At the GGA-PBE level, C on the B site (C_{B}) in orthorhombic OsB2 (C doping level: 6.25%) shows a density of states within about 0.4 eV of the Fermi level of 0.251 states/eV per atom.
According to GGA-PBE, an isolated sheet of W2MoS5Se (space group No. 8) (2L) (remark: doubtful) has an electron affinity of 4.24 eV.